First-principles data

[r²SCAN+rVV10 shifted to the HSE06 gap] C5H13N3O4S (P-1): E_onset (direct absorption, α = 1/μm) = 4.40 eV, calculated energy difference ΔE (absorption onset minus band gap) = 0.20 eV, E_onset (direct absorption, α = 10/μm) = 4.40 eV, linear absorption coefficient (direct transitions, 589 nm) = 0.00 per μm, ideal PCE at 0.5 μm absorber thickness (direct transitions only) = 0.0 %
[r²SCAN+U] Cr2ReO6 (P42/mnm): absolute value of eQV_zz/h at the rhenium nucleus = 915 MHz, highest Re NQR frequency = 261 MHz
[r²SCAN] Ni3PtN (Pm-3m): magnitude of the Ni spin magnetic moment with spin-orbit coupling = 0.37 μB, magnitude of the Pt spin magnetic moment with spin-orbit coupling = 0.25 μB, total spin mag. moment incl. SO coupling = 1.36 μB per formula unit
[r²SCAN+U] Ca2YFe4SbO12 (P-1): nearest-neighbour bond length d(Fe–O) = 1.82 Å, nearest-neighbour bond length d(Sb–O) = 1.97 Å, nearest-neighbour bond length d(Y–O) = 2.32 Å, nearest-neighbour bond length d(Ca–O) = 2.35 Å
[r²SCAN] Ba2In4Ga3Bi (P-4m2): nearest-neighbour bond length d(In–Ga) = 2.69 Å, nearest-neighbour bond length d(In–Bi) = 2.97 Å, nearest-neighbour bond length d(Ba–In) = 3.73 Å
[r²SCAN] SrGaIrO5 (C2/c): cell volume per atom = 13 Å³/atom
[r²SCAN] Ba2Au4Sn3Bi (P-4m2): density of states at the Fermi level = 0.45 per eV per atom
[r²SCAN+rVV10] K8Sb2Te (Immm): mean Bader charge on potassium atoms = 0.72 e, mean Bader charge on antimony atoms = -2.09 e, mean Bader charge on tellurium atoms = -1.58 e
[r²SCAN+U] Tl2PbNpI8 (P2/m): nearest-neighbour bond length d(Np–I) = 2.96 Å, nearest-neighbour bond length d(Pb–I) = 3.20 Å, nearest-neighbour bond length d(Tl–I) = 3.32 Å
[r²SCAN] Sc12Pd6Bi (Im-3): E_form = -0.6 eV per atom
[r²SCAN+rVV10] C4H6ClCuN10 (P2/c): nearest-neighbour bond length d(C–H) = 1.09 Å, dNN(N–N) = 1.29 Å, nearest-neighbour bond length d(C–N) = 1.34 Å, nearest-neighbour bond length d(Cu–N) = 1.94 Å, nearest-neighbour bond length d(Cu–Cl) = 2.19 Å
[r²SCAN] Ca2AgGa5 (Cmcm): cell volume per atom = 21 Å³/atom